DFT results

DFT (PBE) predicts that LiAgH3 (R3c) has a formation energy of 0.07 eV per atom.

r2SCAN+D3(BJ)-ATM predicts that trigonal PtVSSe3 (P3m1) (remark: doubtful: it includes the strain energy of another functional's geometry) has a formation energy of -0.66 eV per atom.

DFT (PBEsol) gives hexagonal Rh3W (P63/mmc) (remark: doubtful: it includes the strain energy of another functional's geometry) a formation energy of -0.28 eV per atom.

SCAN gives rhombohedral Nb2CSi (R-3m) (remark: doubtful: it includes the strain energy of another functional's geometry) a formation energy of -0.43 eV per atom.

vdW-DF-C09 gives rhombohedral AsGaSe2Te (R3m) (remark: doubtful: it includes the strain energy of another functional's geometry) a formation energy of -0.21 eV per atom.

DFT (PBE) predicts that tetragonal AgZr2 (I4/mmm) (remark: doubtful: it includes the strain energy of another functional's geometry) has a formation energy of -0.10 eV per atom.

PBE+U predicts that cubic Rh4V3CaO12 (Im-3) has a formation energy of -1.81 eV per atom.

DFT (PBE) predicts that rhombohedral ZrSc2PbO6 (R32) has a formation energy of -2.82 eV per atom.

DFT (PBE) predicts that tetragonal NiIrMn6N2 (P4/mmm) has a formation energy of -0.10 eV per atom.

DFT (r2SCAN) predicts that tetragonal Ni6CoMn (P4/mmm) (remark: doubtful: it includes the strain energy of another functional's geometry) has a formation energy of -0.10 eV per atom.

optB86b-vdW gives rutile-type ZrO2 (remark: doubtful: it includes the strain energy of another functional's geometry) a formation energy of -3.63 eV per atom. Measurements on ZrO2 (phase not stated) find a formation enthalpy of -3.732 eV/atom (298 K).

MACE-MPA-0 (machine-learned potential) predicts that trigonal GePbC2 (P3m1) (remark: doubtful: it includes the strain energy of another functional's geometry) has a formation energy of 1.22 eV per atom.